scandium nitride Sc2N, slab cut parallel to the (001) plane, roughly 7 Å in thickness, outermost Sc sites occupied by Ga | vdW-DF3-opt1 | work function Φ: 3.3 eV
ScNiSn in Pnma, (100) surface, 13.2 Å film | HSE12 | calculated VBM–CBM gap: 0.0 eV
rubidium lanthanum selenide RbLaSe2 in R-3m, (11-20) surface plane, film thickness 17.6 Å | optB88-vdW | conduction band minimum below the vacuum level: 2.2 eV
SrScAgSSe2 in Cmcm, Li_i[0], 36-atom cell, chemical potentials of the pure elements | PET-OMAD-S (machine-learned potential) | E_form: -0.3 eV
Mg-Hf-Ni-Zn compound MgHfNiZn in F-43m, (110) surface plane, film thickness 11.1 Å | HSE06 | work function Φ: 4.0 eV
Sr6SiSn2 in P31m, neutral Sr vacancy (11-fold site), 27-atom cell, from the pure elements | r2SCAN (remark: doubtful: a label or description may not fit the structure that was computed) | E_form: 1.8 eV
Fe3Pt2Ni in P4/mmm, (110) surface, 5.6 Å film | EAM (force field) | surface energy γ: 2.4 J m-2
cesium rhenium oxide Cs3ReO4 in I-42m | PBEsol | directionally averaged hole effective mass (harmonic mean): 2.628 m0 | VRH shear modulus G: 10.99 GPa | isotropic Young's modulus in the Voigt–Reuss–Hill (VRH) scheme: 29.22 GPa | C11: 63.42 GPa | C12: 25.77 GPa